First-principles data

- MgTaAu6 (P4/mmm): DFT-r2SCAN minimum optical phonon frequency ω_min at the Γ point (imaginary modes negative) 40.78 cm-1
- CsNa2VO4 (I-42m): SCAN+rVV10 (remark: doubtful) hole effective mass mh* harmonically averaged over directions 2.039 m0
- PbBi2Te2Se2 (P2/m), uniaxial strain ε = +3% along [100]: revTPSS hole effective mass mh* harmonically averaged over directions 0.238 m0
- Mo2Re2FeCoGa2 (P-4m2): BEEF-vdW (remark: doubtful: it includes the strain energy of another functional's geometry) ΔEf 0.09 eV/atom